First-principles data

Cs<sub>6</sub>AuH<sub>4</sub> (Cmcm, orthorhombic) was studied in r2SCAN+rVV10, where its average volume per atom equals 35 Å³/atom. LaY<sub>2</sub>Se<sub>3</sub> (P-3m1, trigonal) was studied in r2SCAN+rVV10, where its average volume per atom equals 25 Å³/atom.